DFT results

## ScIrSi [Pnma]
r2SCAN results
photon-energy span of the hyperbolic band: 0.00 eV
L* value: 73
minimum principal-axis plasma energy ħω_p,min: 1.50 eV
plasmonic FOM (−Re ε/Im ε) at 633 nm: 0.00

## Ni₃Si₅P [P3m1]
r2SCAN results
photon-energy span of the hyperbolic band: 0.00 eV
C*: 9
L* value: 74
a*: -2
b* value: -9
minimum principal-axis plasma energy ħω_p,min: 4.29 eV

## PbBi2Po2 [P-3m1]
r²SCAN+rVV10 results
photon-energy span of the hyperbolic band: 0.00 eV
C*: 1
L* value: 92
a*: -1
b* value: 0.00
flat-surface solar absorptance: 27 %

## Pt₂Zn₂SnSb [P4̄m2]
r²SCAN+rVV10 results
photon-energy span of the hyperbolic band: 0.00 eV
C*: 24
L* value: 76
a*: 14
b* value: 19
minimum principal-axis plasma energy ħω_p,min: 6.24 eV

## HfBi [Cmcm]
r2SCAN results
photon-energy span of the hyperbolic band: 0.00 eV
C*: 3
L* value: 76
a*: 0.00
b* value: 3
minimum principal-axis plasma energy ħω_p,min: 1.96 eV

## Au₂GaAl₃ [P4̄m2]
r2SCAN results
photon-energy span of the hyperbolic band: 0.00 eV
C*: 31
L* value: 65
a*: 28
b* value: -13
minimum principal-axis plasma energy ħω_p,min: 7.43 eV

## KBa₃Bi₄O₁₂ [Im3̄m]
r2SCAN results
photon-energy span of the hyperbolic band: 0.00 eV
minimum principal-axis plasma energy ħω_p,min: 3.86 eV
plasmonic FOM (−Re ε/Im ε) at 633 nm: 0.00
reflectivity difference ΔR between polarisations at λ = 633 nm: 0 points
plasma frequency anisotropy ωp,mid/ωp,max along the principal axes: 1
average interband ε2 from 800 to 2500 nm: 0.9

## AgAlGe [Ama2]
r2SCAN results
photon-energy span of the hyperbolic band: 0.00 eV
C*: 0.00
L* value: 92
a*: 0.00
b* value: 0.00
minimum principal-axis plasma energy ħω_p,min: 6.05 eV

## AgO (silver(II) oxide) [C2/m]
r2SCAN results
photon-energy span of the hyperbolic band: 0.43 eV
C*: 6
L* value: 69
a*: 6
b* value: -3
flat-surface solar absorptance: 55 %

## Zr4GeP3 [Pm-3m]
r2SCAN results
photon-energy span of the hyperbolic band: 0.00 eV
C*: 5
L* value: 70
a*: -4
b* value: -3
minimum principal-axis plasma energy ħω_p,min: 5.47 eV

## SrGa₂ (strontium digallide) [P6/mmm]
r2SCAN results
photon-energy span of the hyperbolic band: 0.00 eV
C*: 17
L* value: 72
a*: 13
b* value: 11
minimum principal-axis plasma energy ħω_p,min: 2.72 eV

## Zr₂Se₃ [C2/c]
r2SCAN results
photon-energy span of the hyperbolic band: 0.33 eV
C*: 6
L* value: 54
a*: 3
b* value: -6
minimum principal-axis plasma energy ħω_p,min: 2.41 eV

## SrMgCd₃ [I4̄m2]
r2SCAN results
photon-energy span of the hyperbolic band: 0.00 eV
C*: 8
L* value: 82
a*: 6
b* value: 6
minimum principal-axis plasma energy ħω_p,min: 5.94 eV

## potarite (PdHg)
r2SCAN results
photon-energy span of the hyperbolic band: 0.00 eV
C*: 1
L* value: 76
a*: -1
b* value: 0.00
minimum principal-axis plasma energy ħω_p,min: 5.97 eV

## rutile iridium oxide
r2SCAN results
photon-energy span of the hyperbolic band: 0.00 eV
C*: 15
L* value: 45
a*: 15
b* value: -2
minimum principal-axis plasma energy ħω_p,min: 3.20 eV

## BaCuGa₃ [I4mm]
r²SCAN+rVV10 results
photon-energy span of the hyperbolic band: 0.00 eV
C*: 5
L* value: 79
a*: 2
b* value: 5
minimum principal-axis plasma energy ħω_p,min: 4.54 eV

## IrSn₂ [Fm3̄m]
r2SCAN results
photon-energy span of the hyperbolic band: 0.00 eV
C*: 6
L* value: 73
a*: 2
b* value: 6
minimum principal-axis plasma energy ħω_p,min: 6.00 eV

## Mg₅HgGa₃Al [R3m]
r2SCAN results
photon-energy span of the hyperbolic band: 0.00 eV
C*: 8
L* value: 89
a*: 8
b* value: 1
minimum principal-axis plasma energy ħω_p,min: 8.50 eV

## TaSeS [P6₃/mmc]
r2SCAN results
photon-energy span of the hyperbolic band: 0.43 eV
C*: 12
L* value: 50
a*: 6
b* value: -10
minimum principal-axis plasma energy ħω_p,min: 0.80 eV

## Ba2Zn [I4/mmm]
r²SCAN+rVV10 results
photon-energy span of the hyperbolic band: 0.00 eV
C*: 10
L* value: 78
a*: 0.00
b* value: 10
minimum principal-axis plasma energy ħω_p,min: 3.10 eV

## CaPtSi [Pnma]
r2SCAN results
photon-energy span of the hyperbolic band: 0.00 eV
C*: 17
L* value: 76
a*: 1
b* value: 17
minimum principal-axis plasma energy ħω_p,min: 3.47 eV

## CaPd₂Si₂ [I4/mmm]
r2SCAN results
photon-energy span of the hyperbolic band: 0.00 eV
L* value: 81
minimum principal-axis plasma energy ħω_p,min: 5.19 eV
plasmonic FOM (−Re ε/Im ε) at 532 nm: 0.70
reflectivity at 532 nm: 56 %
visible light transmittance of a film 10 nm thick: 44 %

## Nb₂MoSn [P4₂/mmc]
r2SCAN results
photon-energy span of the hyperbolic band: 0.00 eV
C*: 2
L* value: 80
a*: 0.00
b* value: -2
minimum principal-axis plasma energy ħω_p,min: 2.41 eV

## PdAsSe [P2₁3]
r2SCAN results
photon-energy span of the hyperbolic band: 0.00 eV
C*: 3
L* value: 72
a*: 1
b* value: -3
minimum principal-axis plasma energy ħω_p,min: 3.56 eV

## Pd5TlAs [P4/mmm]
r2SCAN results
photon-energy span of the hyperbolic band: 0.00 eV
C*: 8
L* value: 84
a*: -3
b* value: 8
minimum principal-axis plasma energy ħω_p,min: 3.03 eV

## NaAuZn [Pnma]
r²SCAN+rVV10 results
photon-energy span of the hyperbolic band: 0.00 eV
C*: 1
L* value: 85
a*: 0.00
b* value: -1
minimum principal-axis plasma energy ħω_p,min: 5.30 eV

## Pd₃GaAl₅ [P3m1]
r2SCAN results
photon-energy span of the hyperbolic band: 0.00 eV
C*: 41
L* value: 93
a*: -8
b* value: 41
minimum principal-axis plasma energy ħω_p,min: 7.83 eV

## YNi2P2 [I4/mmm]
r2SCAN results
photon-energy span of the hyperbolic band: 0.00 eV
C*: 1
L* value: 72
a*: 1
b* value: 0.00
minimum principal-axis plasma energy ħω_p,min: 4.04 eV

## TiSi2-type titanium digermanide
r2SCAN results
photon-energy span of the hyperbolic band: 0.00 eV
C*: 3
L* value: 77
a*: 0.00
b* value: -3
minimum principal-axis plasma energy ħω_p,min: 4.91 eV

## K₂BaCu₃As₃ [R3̄c]
r²SCAN+rVV10 results
photon-energy span of the hyperbolic band: 0.45 eV
C*: 9
L* value: 60
a*: 9
b* value: 1
minimum principal-axis plasma energy ħω_p,min: 0.37 eV

## Li₃Sn [P3m1]
r2SCAN results
photon-energy span of the hyperbolic band: 0.00 eV
C*: 15
L* value: 67
a*: 12
b* value: -8
minimum principal-axis plasma energy ħω_p,min: 2.19 eV

## CsAu₃ [P6̄2m]
r2SCAN results
photon-energy span of the hyperbolic band: 1.87 eV
C*: 3
L* value: 75
a*: -1
b* value: 2
minimum principal-axis plasma energy ħω_p,min: 2.22 eV